When Cr substituting for Al in corundum (Al2O3) (charge 0, spin 3/2, about C3 symmetry, nucleus: O with 3 Al at 1.84 to 1.96 Å and 1 Cr at 1.94 Å, 1.94 Å from the atom with the most spin, mean of 3 alike) is calculated with hybrid DFT (HSE06), the ¹⁷O A_iso is 2.11 MHz, the axial component of the ¹⁷O hyperfine tensor, (A∥ − A_iso)/2 is 1.52 MHz, the quadrupolar coupling constant χ of oxygen-17 is 2.44 MHz, the quadrupolar asymmetry parameter η_Q is 0.57, the net spin within the atom's Voronoi cell is 0.033 electrons and the PAW-sphere s spin population of the atom is -0.001 electrons.

We ran r2SCAN on HSE06 geometries on interstitial Cu in monoclinic HfO2 (P21/c) (charge 0, spin 1/2, about C1 symmetry, nucleus: O with 1 Cu at 1.96 Å and 3 Hf at 2.11 to 2.16 Å, 1.96 Å from the atom with the most spin) (remark: this charge is never the stable one; in a test radical the isotropic part was over 25% off the all-electron value) and found that its ¹⁷O A_iso is -32.6 MHz and its axial component of the ¹⁷O hyperfine tensor, (A∥ − A_iso)/2 is -11.6 MHz.